hybrid DFT (HSE06) predicts that Sn on Ga's site with added H near the interface of amorphous HfO2 on amorphous InGaZnO4 (1.2 Å into the amorphous InGaZnO4 from interface 1) (remark: one site in one model; includes a wider rearrangement of the stack; an unsure charge correction; not checked against measurements) has a H dissociation energy to interstitial H 5.8 Å into a-InGaZnO4, EF at the VBM of a-InGaZnO4 of -0.17 eV, a H binding energy relative to interstitial H 5.8 Å into a-InGaZnO4, positive if bound, EF at midgap of a-InGaZnO4 of -0.17 eV and an Eb (positive if bound) vs. interstitial H 5.8 Å into amorphous InGaZnO4, EF at the conduction band minimum of amorphous InGaZnO4 of -0.17 eV.